| Compound | Symmetry | Case | Theory | Remark | Result |
|---|---|---|---|---|---|
| cubic diamond (C) | - | pair made of a carbon vacancy and substitutional magnesium, net spin 2 μB at charge -2 and 1 μB at charge -3 | DD-r2SCAN | an unsure charge correction; such values missed their lab check | 0 K emission peak width (FWHM) for capture of a CBM electron by the -2 charge state 0.15 eV; spectral width of the emission at T = 0 K (h⁺ capture, initial q = -3) 0.15 eV |
| hexagonal La2O3 | P-3m1 | Cu on La's site, net spin 1 μB at charge -1 and 0 μB at charge -2 | HSE06 | it has rearranged away from the named sites; one vibration describes it poorly; the host also self-traps holes; such values missed their lab check | spectral width of the emission at T = 0 K (h⁺ capture, initial q = -2) 0.38 eV |
| cubic BN | - | vacancy on the boron sublattice, net spin 2 μB at charge -1 and 1 μB at charge -2 | r2SCAN | such values missed their lab check | spectral width of the emission at T = 0 K (h⁺ capture, initial q = -2) 0.47 eV |
| cubic ZnS | - | lead on the zinc site, net spin 1 μB at charge +1 and 0 μB at charge 0 | r2SCAN | such values missed their lab check | 0 K emission peak width (FWHM) for capture of a CBM electron by the +1 charge state 0.28 eV; spectral width of the emission at T = 0 K (h⁺ capture, initial q = 0) 0.24 eV |
| AlN | - | pair made of a vacancy on the aluminum sublattice and scandium on the aluminum site, net spin 2 μB at charge +1 and 3 μB at charge 0, in a metastable form at charge 0 | r2SCAN | the spin is unsure; may be a broken-symmetry spin state; the pair isn't bound at some charges; such values missed their lab check | 0 K emission peak width (FWHM) for capture of a CBM electron by the +1 charge state 0.42 eV |
| alpha-Al2O3 | R-3c | Mg on Al's site next to a vacancy of O, net spin 0 μB at charge +1 and 1 μB at charge 0 | HISS | such values missed their lab check | 0 K emission peak width (FWHM) for capture of a CBM electron by the +1 charge state 0.78 eV; spectral width of the emission at T = 0 K (h⁺ capture, initial q = 0) 0.80 eV |
| GaN | - | pair made of fluorine in an interstitial position and phosphorus on the nitrogen site, net spin 0 μB at charge +3 and 1 μB at charge +2, in a metastable form at charge +3 | DD-r2SCAN | it has rearranged away from the named sites; one charge is never the lowest (negative U); such values missed their lab check | 0 K emission peak width (FWHM) for capture of a CBM electron by the +3 charge state 0.39 eV |
| Si | - | substitutional cadmium, net spin 2 μB at charge 0 and 1 μB at charge -1 | HISS | the spin is unsure; such values missed their lab check | 0 K emission peak width (FWHM) for capture of a CBM electron by the 0 charge state 0.15 eV; spectral width of the emission at T = 0 K (h⁺ capture, initial q = -1) 0.13 eV |
| MgO | - | gold on the magnesium site, net spin 1 μB at charge 0 and 0 μB at charge -1 | r2SCAN | such values missed their lab check | 0 K emission peak width (FWHM) for capture of a CBM electron by the 0 charge state 0.71 eV; spectral width of the emission at T = 0 K (h⁺ capture, initial q = -1) 0.63 eV |
| sinoite (Si₂N₂O) | - | carbon on the nitrogen site, net spin 1 μB at charge 0 and 0 μB at charge -1 | HSE06 | such values missed their lab check | 0 K emission peak width (FWHM) for capture of a CBM electron by the 0 charge state 0.66 eV; spectral width of the emission at T = 0 K (h⁺ capture, initial q = -1) 0.65 eV |
| zircon-type HfSiO₄ | - | silicon on the hafnium site, net spin 1 μB at charge -1 and 0 μB at charge -2 | r2SCAN | such values missed their lab check | spectral width of the emission at T = 0 K (h⁺ capture, initial q = -2) 0.64 eV |
| m-HfO₂ | - | pair made of tungsten on the hafnium site and silicon on the hafnium site, net spin 1 μB at charge +3 and 0 μB at charge +2 | HISS | the same atoms are lower as another defect; such values missed their lab check | 0 K emission peak width (FWHM) for capture of a CBM electron by the +3 charge state 0.58 eV |
| monoclinic ZrO₂ | P2₁/c | bismuth on the zirconium site, net spin 1 μB at charge 0 and 0 μB at charge -1 | DD-r2SCAN | one charge is never the lowest (negative U); the host also self-traps holes; such values missed their lab check | spectral width of the emission at T = 0 K (h⁺ capture, initial q = -1) 0.54 eV |
| 4H-SiC | P6₃mc | pair made of chlorine on the carbon site and arsenic on the silicon site, on the hexagonal site of C and the hexagonal site of Si, net spin 0 μB at charge +2 and 1 μB at charge +1, in a metastable form at charge +2 | r2SCAN | depends on the cell's size; such values missed their lab check | spectral width of the emission at T = 0 K (h⁺ capture, initial q = +1) 0.47 eV |
| GaAs | - | pair made of a vacancy on the gallium sublattice and tin on the gallium site, net spin 1 μB at charge -1 and 0 μB at charge -2 | r2SCAN | depends on the cell's size; such values missed their lab check | 0 K emission peak width (FWHM) for capture of a CBM electron by the -1 charge state 0.11 eV; spectral width of the emission at T = 0 K (h⁺ capture, initial q = -2) 0.07 eV |
| HfZrO4 | Pc | Mg on Hf's site next to a vacancy of O, on the O site with 2 Hf + 1 Zr neighbours at a mean 2.11 Å, net spin 0 μB at charge 0 and 1 μB at charge -1 | DD-r2SCAN | the host also self-traps holes; such values missed their lab check | spectral width of the emission at T = 0 K (h⁺ capture, initial q = -1) 0.53 eV |
| monoclinic Ga₂O₃ | - | pair made of a vacancy on the oxygen sublattice and beryllium on the gallium site, on the Ga site with 6 O neighbours at a mean 2.00 Å and the O site with 3 Ga neighbours at a mean 1.87 Å, net spin 1 μB at charge 0 and 0 μB at charge -1, in a metastable form at charge 0 | HSE06 | one charge is never the lowest (negative U); the host also self-traps holes; such values missed their lab check | spectral width of the emission at T = 0 K (h⁺ capture, initial q = -1) 0.51 eV |
| cubic Y₂O₃ | - | vanadium on the yttrium site, on the Y site with 6 O neighbours at a mean 2.28 Å, net spin 1 μB at charge +1 and 2 μB at charge 0 | r2SCAN | such values missed their lab check | 0 K emission peak width (FWHM) for capture of a CBM electron by the +1 charge state 0.60 eV |
| ZnGaInO₄ | P2/m | pair made of a vacancy on the zinc sublattice and aluminum on the zinc site, with its cations ordered, net spin 1 μB at charge +2 and 0 μB at charge +1 | DD-r2SCAN | one charge is never the lowest (negative U); such values missed their lab check | 0 K emission peak width (FWHM) for capture of a CBM electron by the +2 charge state 0.59 eV |
| rutile TiO₂ | P4₂/mnm | gold on the titanium site, net spin 0 μB at charge -1 and 1 μB at charge -2 | HSE06 | depends on the cell's size; the host also self-traps holes; a lower state was found; such values missed their lab check | spectral width of the emission at T = 0 K (h⁺ capture, initial q = -2) 0.58 eV |
| Ge | - | substitutional palladium, net spin 0 μB at charge 0 and 1 μB at charge -1 | r2SCAN | the spin is unsure; such values missed their lab check | spectral width of the emission at T = 0 K (h⁺ capture, initial q = -1) 0.04 eV |
| CuAu-I ordered In₀.₅Ga₀.₅As | P4̄m2 | titanium on the gallium site, net spin 0 μB at charge +1 and 1 μB at charge 0 | r2SCAN | one charge would lose its carrier to a band; such values missed their lab check | spectral width of the emission at T = 0 K (h⁺ capture, initial q = 0) 0.12 eV |
| beta-Si3N4 | P63/m | O on N's site next to a vacancy of N, on the N site with 3 Si neighbours at a mean 1.73 Å and the N site with 3 Si neighbours at a mean 1.74 Å, net spin 0 μB at charge 0 and 1 μB at charge -1, in a metastable form at charge -1 | DD-r2SCAN | such values missed their lab check | 0 K emission peak width (FWHM) for capture of a CBM electron by the 0 charge state 0.55 eV; spectral width of the emission at T = 0 K (h⁺ capture, initial q = -1) 0.60 eV |